First-principles data

DFT-r2SCAN run on MgZn3S4 in I-42m finished: Mg rms vibrational amplitude per axis at 0 K = 5.8 pm, Mg rms vibrational amplitude per axis at 300 K = 10.3 pm, S rms vibrational amplitude per axis at 0 K = 5.0 pm, S rms vibrational amplitude per axis at 300 K = 9.1 pm, Zn rms vibrational amplitude per axis at 0 K = 4.7 pm, Zn rms vibrational amplitude per axis at 300 K = 10.2 pm
DFT-r2SCAN run on Heusler Fe2TiSi finished: Si rms vibrational amplitude per axis at 0 K = 4.3 pm, Si rms vibrational amplitude per axis at 300 K = 5.7 pm, Ti rms vibrational amplitude per axis at 0 K = 3.6 pm, Ti rms vibrational amplitude per axis at 300 K = 5.1 pm, Fe rms vibrational amplitude per axis at 0 K = 3.4 pm, Fe rms vibrational amplitude per axis at 300 K = 5.0 pm
DFT-r2SCAN run on Tm2MgSe4 spinel finished: Mg rms vibrational amplitude per axis at 0 K = 5.9 pm, Mg rms vibrational amplitude per axis at 300 K = 10.9 pm, Se rms vibrational amplitude per axis at 0 K = 4.3 pm, Se rms vibrational amplitude per axis at 300 K = 9.8 pm, Tm rms vibrational amplitude per axis at 0 K = 3.6 pm, Tm rms vibrational amplitude per axis at 300 K = 10.0 pm
DFT-r2SCAN run on tetragonal yttrium silver telluride YAgTe2 in P-42_1m, no. 113 finished: Y rms vibrational amplitude per axis at 0 K = 4.3 pm, Y rms vibrational amplitude per axis at 300 K = 10.9 pm, Ag rms vibrational amplitude per axis at 0 K = 5.3 pm, Ag rms vibrational amplitude per axis at 300 K = 16.1 pm, Te rms vibrational amplitude per axis at 0 K = 4.0 pm, Te rms vibrational amplitude per axis at 300 K = 11.1 pm